First-principles data

We ran DFT (PBE) on NbTaV2Si4 [Pmmm] (at 4 GPa) and found that its calculated band gap is 0.00 eV.
We ran rigid-ion Morse (force field) on cubic BaTiO3 [Pm-3m] (-3.6% uniaxial strain along [111]) and found that its elastic strain energy is 16.72 meV per atom and its uniaxial stress (tension positive) is -11.68 GPa.
When Pb4MnS2Te3 [C2/m, monoclinic] (ε_biax = +3% in the (001) plane, all other strains zero) is calculated with DFT (PBEsol), the net spin moment is 0.50 μB per atom.
When Ti4SiAl3 [Cmmm, orthorhombic] is calculated with PET-OMAD-S (machine-learned potential), the formation energy from the elements is -0.48 eV per atom.
We ran DFT (PBEsol) on Na3PS4 [I-42m, tetragonal] (remark: doubtful: it includes the strain energy of another functional's geometry) and found that its formation energy from the elements is -0.83 eV per atom.
When Li4AsH [I41/a] is calculated with AM05, the volume per atom is 15.0 Å³/atom.
When PdNi3GeSi3 [Pm, monoclinic] (+2% (100) biaxial strain) is calculated with SCAN, the volume per atom is 13.1 Å³/atom.
When ordered Sn0.125Ge0.875 [Cm, monoclinic] (under 0.5 GPa) is calculated with PET-MAD-S 1.6 (machine-learned potential), the volume per atom is 24.3 Å³/atom.
We ran DFT (PBEsol) on ZnGeN2 [P2_1/c, monoclinic] (+0.75% (001) biaxial strain) and found that its largest Zn–ligand distance in the first coordination shell is 2.074 Å and its out-of-plane strain ε⊥ for the (001) orientation is -0.535 %.
We ran DFT (PBE) on HfZr2N3 [P2_1/m, monoclinic] and found that its volume per atom is 12.0 Å³/atom.
When MoV3Se8 [C2/m, monoclinic] is calculated with r2SCAN meta-GGA, the mean distance between the selenium site and the 3 closest atoms is 2.520 Å.
We ran SevenNet-l3i5 (machine-learned potential) on Ca2MnNiO6 [P4/mmm] and found that its volume per atom is 11.0 Å³/atom.
We ran DFT (PBEsol) on TiTaO4 [Cmmm, orthorhombic] and found that its electronic density of states near the Fermi level (within about 0.2 eV) is 0.544 states/eV per atom, its spin polarization near EF is 42.65 % and its maximum spin magnetic moment on a single atom is 0.387 μB.
We ran PBE+D3(BJ) on Te [Pm-3m, cubic] (remark: doubtful) and found that its structural energy difference relative to the P3121 form is 22.14 meV per atom.
When ordered AgGa0.5Al0.5S2 [I-4, tetragonal] (+1.6% (001) biaxial strain) is calculated with r2SCAN meta-GGA, the calculated direct gap Eg,dir is 1.967 eV.
We ran PBE+D3(BJ) on AgCu2Al [P3m1, trigonal] (cell parameters taken from AgCu2Sn) (remark: doubtful) and found that its electronic density of states near the Fermi level (within about 0.4 eV) is 0.279 states/eV per atom.
When LaBi2FeO6 [R3, rhombohedral] is calculated with DFT (PBE), the lattice parameter along the a axis is 5.973 Å, the unit cell dimension c is 15.03 Å, the density is 7.602 g/cm3 and the mean nearest-neighbour distance is 2.169 Å.
When Nb [Im-3m, cubic] is calculated with DFT (PBE), the electronic density of states near the Fermi level (within about 0.2 eV) is 1.556 states/eV per atom and the ⟨vF⟩ is 5.490 10⁵ m/s.
When rocksalt LiF is calculated with DFT (PBE), the calculated direct gap Eg,dir is 8.915 eV. In the lab, LiF (Fm-3m) shows a band gap of 13.6 eV (direct).
When MnPd2 [Pnma] is calculated with DFT (PBEsol), the electronic density of states near the Fermi level (within about 0.4 eV) is 0.546 states/eV per atom and the maximum spin magnetic moment on a single atom is 3.765 μB. Experimentally, it has an ordered moment of 4 μB (orthorhombic, powder, for Mn, sample with 32 at% Mn, neutron diffraction).
When Zn3O2S [Imm2, orthorhombic] (under 6 GPa) is calculated with DFT (PBE), the largest Zn–ligand distance in the first coordination shell is 2.003 Å and the volume strain εV is -5.048 %.
We ran DFT (PBE) on WMo2N3 [P6_3/mmc, hexagonal] and found that its electronic density of states near the Fermi level (within about 0.4 eV) is 0.459 states/eV per atom.
We ran PET-OMat-S+D3(BJ) (machine-learned potential) on ordered Cd0.5Zn0.5Se [P3m1, trigonal] and found that its B0 is 55 GPa.
We ran DFT (PBEsol) on corundum-type In2O3 [R-3c, rhombohedral] (uniaxial strain ε = -3% along [0001]) and found that its lattice parameter along the a axis is 5.551 Å, its unit cell dimension c is 14.08 Å, its density is 7.360 g/cm3, its mean nearest-neighbour distance is 2.123 Å, its minimum first-shell coordination distance d_min of In is 2.123 Å and its largest In–ligand distance in the first coordination shell is 2.250 Å. In the lab, unstrained In2O3 (α, corundum, R-3c) shows a = 5.487, c = 14.51 Å and a density of 7.3115 g/cm³.
We ran LAK on InBP2 [P-4m2, tetragonal] (+3% (001) biaxial strain) and found that its volume per atom is 19.2 Å³/atom.
When ordered CsPbCl1.5Br1.5 [P-4m2, tetragonal] (+1% (001) biaxial strain) is calculated with DFT (PBEsol), the volume per atom is 38.6 Å³/atom.
When ordered Ge0.25Si0.75C [P3m1, trigonal] (ε_biax = -1.5% in the (0001) plane, all other strains zero) is calculated with PET-OMat-S (machine-learned potential), the elastic strain energy is 8.650 meV per atom and the mean in-plane normal stress in the tension-positive convention is -8.780 GPa.
When TaNb3As2N2 [Cm] is calculated with DFT (PBEsol), the density is 9.608 g/cm3, the mean nearest-neighbour distance is 2.326 Å, the lattice parameter along the a axis is 11.31 Å, the b is 3.095 Å, the unit cell dimension c is 6.539 Å and the conventional unit cell angle β is 105.8 deg.
When B2NAs [P-3m1, trigonal] is calculated with GFN1-xTB (tight binding), the electronic density of states near the Fermi level (within about 0.2 eV) is 0.243 states/eV per atom and the ⟨vF⟩ is 8.494 10⁵ m/s.
When Nb3VO8 [Cmmm, orthorhombic] (uniaxial strain ε = +2.4% along [001]) is calculated with PET-OMat-S (machine-learned potential), the volume per atom is 12.2 Å³/atom.
We ran BLYP on CrGeTe2 [Pnnm, orthorhombic] (ε_biax = +1.6% in the (001) plane, all other strains zero) and found that its electronic density of states near the Fermi level (within about 0.2 eV) is 0.242 states/eV per atom, its spin polarization near EF is 99.46 % and its maximum spin magnetic moment on a single atom is 3.842 μB.
When Sr2HfGeO6 [Fm-3m, cubic] is calculated with DFT (PBEsol), the density is 7.095 g/cm3, the mean nearest-neighbour distance is 2.089 Å, the lattice parameter along the a axis is 7.879 Å and the mean distance between the hafnium site and the 6 closest atoms is 2.043 Å.